Calculated properties

Q: What does DFT (r2SCAN) give for a (100) slab of BaNiO2 (~14 Å thick, outermost O replaced by S)?
A: The WF is 3.98 eV.

Task: estimate the hybrid DFT (HSE06) result for the (010) facet of V6Mo2Mn (C2/m) (4.3 Å thick film).
Answer: WF 4.76 eV

Q: What does DFT (LDA) give for the (10-10) facet of Cu2Al (P-3m1) (3.6 Å thick film)?
A: The WF is 4.11 eV.

Q: What does DFT (r2SCAN) give for the (11-20) facet of SrAuAg2 (R3m) (9.3 Å thick film)?
A: The WF is 3.67 eV.

Q: What does r2SCAN+D3(BJ)-ATM give for the (10-10) facet of Ti6In2N (P-3m1) (10.2 Å thick film)?
A: The WF is 4.23 eV.

Q: What does DFT (PBEsol) give for the (11-20) facet of SrYZn2Ga2 (P-3m1) (8.9 Å thick film)?
A: The WF is 3.56 eV.

Q: What does hybrid DFT (HSE06) give for the (110) facet of Mg2Y3In (P4/mmm) (8.0 Å thick film)?
A: The WF is 3.74 eV.

Q: What does DFT (PBEsol) give for the (100) surface of Zr2VN2 (C2/m) (9.0 Å film)?
A: The WF is 3.42 eV.

Q: What does vdW-DF-cx give for the (001) facet of NbMoSi (Pnma) (16.1 Å thick film)?
A: The WF is 4.25 eV.

Task: estimate the DFT (r2SCAN) result for a (110) slab of Y5RuCu4 (thickness ≈ 7 Å).
Answer: WF 3.38 eV

Q: What does hybrid DFT (HSE06) give for the (11-20) facet of Sc2AsS (R-3m) (9.3 Å thick film)?
A: The WF is 3.23 eV.

Task: estimate the HSEsol result for the (010) facet of La3Pt2NiZnSn2 (Amm2) (19.4 Å thick film).
Answer: WF 2.64 eV

Task: estimate the DFT (PBEsol) result for a (110) film of MnFe2Ge (about 8 Å thick).
Answer: WF 4.74 eV

Q: What does DFT (r2SCAN) give for the (001) facet of Pd3Ag8 (C2/m) (9.8 Å thick film)?
A: The WF is 4.35 eV.

Task: estimate the rVV10 result for the (0001) facet of MoPd2 (R-3m) (13.5 Å thick film).
Answer: WF 4.57 eV

Task: estimate the r2SCAN+rVV10 result for a nanosheet of ordered GeS1.5Te0.5.
Answer: WF 5.37 eV

Task: estimate the v2-sregTM result for the (001) facet of Pt7Ag5 (C2/m) (13.7 Å thick film).
Answer: WF 5.31 eV

Q: What does DFT (r2SCAN) give for the (10-11) surface of NbAu4 (R-3m) (10.0 Å film)?
A: The WF is 4.84 eV.

Task: estimate the DFT (PBEsol) result for the (10-10) facet of CaMgAl (P-62m) (6.8 Å thick film).
Answer: WF 3.02 eV

Task: estimate the MVS result for the (010) surface of Rh2AsBi (P21/c) (9.8 Å film).
Answer: WF 4.65 eV

Q: What does DFT (r2SCAN) give for the (110) facet of Zr2Co3Si4 (Cmce) (7.2 Å thick film)?
A: The WF is 4.39 eV.

Task: estimate the hybrid DFT (HSE06) result for a (100) slab of CaCo2Si2 (~10 Å thick, outermost Co replaced by Zn).
Answer: WF 4.30 eV

Task: estimate the DFT (r2SCAN) result for a (101) film of LaRu2Sb2 (about 8 Å thick (on the ordered crystal's own axes)).
Answer: WF 4.53 eV

Task: estimate the DFT (r2SCAN) result for the (001) facet of MnAlSi (P4/nmm) (11.4 Å thick film) (remark: doubtful).
Answer: WF 4.82 eV